DFT results

[DFT-r2SCAN] amorphous InGaZnO4, O atom (bonded to 2 In and 2 Ga; to 2 In and 1 Ga without the defect; 3.98 Å from the defect) at interstitial H (charge -1; as a hydroxyl; nearest metals Ga at 2.4 Å, Zn at 2.6 Å, In at 2.8 Å, Ga at 3.1 Å and Zn at 3.3 Å) (remark: such values missed their lab check; a learned potential made the glass; metals trap two of the electrons, and in HSE06 such forms are almost never as stable as charge +1; includes a lasting rearrangement of the glass): C_Q (e²qQ/h) of ¹⁷O = 3.10 MHz, η (EFG) = 0.28
[r2SCAN-D4//ωB97X-D3(BJ)] dissociative ionization channel e⁻ + CF3CH2CF3 → CF3CH2⁺ + CF3 + 2e⁻ (gas phase, rearranged cation), parent molecule: 1,1,1,3,3,3-hexafluoropropane: 0 K thermochemical limit for the reaction = 12.85 eV